| Formula | System | Theory | Remark | Result |
|---|---|---|---|---|
| a-SiO_x with x = 1.75 (simulation cell: Si40O70) | reaction Si-Si + HCl → Si-Cl + H-Si of one molecule with one Si-Si bond, averaged over 3 representative bonds | r2SCAN on r2SCAN+rVV10 geometries | barely checked against measurements; the glass is a bond-switching model; probably about 0.2 eV too low, to judge by coupled cluster on molecules; many such bonds gave no path | reaction barrier measured from the free molecule and the empty glass 1.76 eV; barrier height from the molecule's lowest-energy configuration adjacent to the bond 1.74 eV |
| a-InGaZnO (In:Ga:Zn = 10:1:1) | In atom (bonded to 6 O; 3.95 Å from the defect) at an O vacancy holding two H (charge 0; as two H on metals; the missing O was bonded to 2 In and 1 Ga; nearest metals In at 1.8 Å, In at 2.1 Å, Ga at 2.9 Å, In at 3.2 Å and In at 3.5 Å) | LAK on r2SCAN geometries | such values missed their lab check, which had only other elements; a learned potential made the glass | ¹¹⁵In C_Q -164 MHz |
| diamond cubic Si | substitutional manganese impurity, q = +1, 2 unpaired spins, without phonon-carrier scattering | r2SCAN + T-matrix and Boltzmann transport | this method missed its lab check on dopants that give free carriers; leaves out scattering by the defect's spin or reorientation | defect concentration for a 10% reduction in lattice thermal conductivity at room temperature 4.3e+18 cm⁻³; defect concentration for a 50% reduction in lattice thermal conductivity at room temperature 8e+19 cm⁻³ |
| a-InGaZnO (In:Ga:Zn = 5:1:6) | O atom (bonded to 1 In, 1 Ga and 1 Zn; 2.83 Å from the defect) at an O vacancy holding two H (charge +2; as one H on metal and a hydroxyl; the missing O was bonded to 4 Zn; nearest metals Zn at 1.9 Å, Zn at 1.9 Å, Zn at 2.0 Å, Zn at 2.0 Å and Ga at 3.6 Å) | HSE06 on r2SCAN geometries | such values missed their lab check; a learned potential made the glass | ¹⁷O quadrupolar coupling constant C_Q 5.02 MHz |